amorphous In-Ga oxide (In:Ga = 3:1), Ga atom (neighbours O at 1.82, 1.84 and 1.84 Å; nearest metal Ga at 2.90 Å; 1.74 Å from the defect) with the most spin in its sphere at an O vacancy (charge +1; the missing O was bonded to 1 In and 2 Ga; nearest metals Ga at 1.7 Å, In at 2.1 Å, Ga at 2.1 Å, Ga at 3.2 Å and In at 3.2 Å) by HSE06 on r2SCAN geometries (remark: a learned potential made the glass; this form is never the stable one in HSE06) -> net s spin on the atom (in its PAW sphere) 0.079 electrons, net p spin on the atom (in its PAW sphere) 0.103 electrons, net d spin on the atom (in its PAW sphere) 0.012 electrons